Simulation summary

1. Zr<sub>3</sub>GeB (space group Cmcm, no. 63): r2SCAN mean imaginary dielectric constant ε₂ due to interband transitions at wavelengths of 800 to 2500 nm 27
2. Ba2AgAu7 (space group P-4m2): r2SCAN mean imaginary dielectric constant ε₂ due to interband transitions at wavelengths of 800 to 2500 nm 32
3. Zr<sub>2</sub>Au<sub>3</sub>Zn<sub>3</sub> (space group R3m, no. 160): r2SCAN mean imaginary dielectric constant ε₂ due to interband transitions at wavelengths of 800 to 2500 nm 32
4. α-tantalum hemicarbide: r2SCAN mean imaginary dielectric constant ε₂ due to interband transitions at wavelengths of 800 to 2500 nm 34
5. Y3PdGa3Si2 (space group P-62m): r2SCAN mean imaginary dielectric constant ε₂ due to interband transitions at wavelengths of 800 to 2500 nm 23
6. Ra5Al5Pb (space group P-6m2): r2SCAN mean imaginary dielectric constant ε₂ due to interband transitions at wavelengths of 800 to 2500 nm 21
7. YZrPt (space group Pnma): r2SCAN mean imaginary dielectric constant ε₂ due to interband transitions at wavelengths of 800 to 2500 nm 27
8. Y<sub>5</sub>Ge<sub>6</sub> (space group Cmmm, no. 65): r2SCAN mean imaginary dielectric constant ε₂ due to interband transitions at wavelengths of 800 to 2500 nm 29
9. SrIrSiN (space group P4/nmm): r2SCAN mean imaginary dielectric constant ε₂ due to interband transitions at wavelengths of 800 to 2500 nm 12
10. Sc<sub>4</sub>GeTeSe<sub>2</sub> (space group P2/m, no. 10): r2SCAN mean imaginary dielectric constant ε₂ due to interband transitions at wavelengths of 800 to 2500 nm 8.7
11. Ta3Ga2 (space group P4/mbm): r2SCAN mean imaginary dielectric constant ε₂ due to interband transitions at wavelengths of 800 to 2500 nm 32
12. Ti<sub>2</sub>V<sub>2</sub>C<sub>3</sub> (space group C2/m, no. 12): r2SCAN mean imaginary dielectric constant ε₂ due to interband transitions at wavelengths of 800 to 2500 nm 38
13. Sc<sub>3</sub>Ir<sub>5</sub>B<sub>2</sub> (space group P4/mbm, no. 127): r2SCAN mean imaginary dielectric constant ε₂ due to interband transitions at wavelengths of 800 to 2500 nm 26
14. IrZn4 (space group I4/m): r2SCAN mean imaginary dielectric constant ε₂ due to interband transitions at wavelengths of 800 to 2500 nm 26
15. Fe4Ir2AlSi (space group P-4m2): r2SCAN mean imaginary dielectric constant ε₂ due to interband transitions at wavelengths of 800 to 2500 nm 20
16. TbRhSb (space group Pnma, no. 62): r2SCAN mean imaginary dielectric constant ε₂ due to interband transitions at wavelengths of 800 to 2500 nm 16
17. ZrCuZn<sub>5</sub> (space group P4/mmm, no. 123): r2SCAN mean imaginary dielectric constant ε₂ due to interband transitions at wavelengths of 800 to 2500 nm 31
18. Hf<sub>6</sub>InN (space group R-3, no. 148): r2SCAN mean imaginary dielectric constant ε₂ due to interband transitions at wavelengths of 800 to 2500 nm 35
19. Sr2Zn3AlSn4 (space group P-4m2): r2SCAN mean imaginary dielectric constant ε₂ due to interband transitions at wavelengths of 800 to 2500 nm 16
20. HgNi<sub>2</sub>S<sub>3</sub> (space group P-3m1, no. 164): r2SCAN mean imaginary dielectric constant ε₂ due to interband transitions at wavelengths of 800 to 2500 nm 23
21. Li<sub>2</sub>CuSn<sub>2</sub> (space group I4<sub>1</sub>/amd, no. 141): r2SCAN mean imaginary dielectric constant ε₂ due to interband transitions at wavelengths of 800 to 2500 nm 18
22. Ta<sub>2</sub>CAs (space group R3m, no. 160): r2SCAN mean imaginary dielectric constant ε₂ due to interband transitions at wavelengths of 800 to 2500 nm 21
23. Ba<sub>2</sub>CuAuP<sub>2</sub> (space group P-6m2, no. 187): r²SCAN+rVV10 mean imaginary dielectric constant ε₂ due to interband transitions at wavelengths of 800 to 2500 nm 4.4
24. Zr2WAl3 (space group R-3m): r2SCAN mean imaginary dielectric constant ε₂ due to interband transitions at wavelengths of 800 to 2500 nm 36